At the DFT-r2SCAN level, ordered SnTe0.25S0.75 (space group Pm, no. 6) shows a volume of 28 Å³/atom.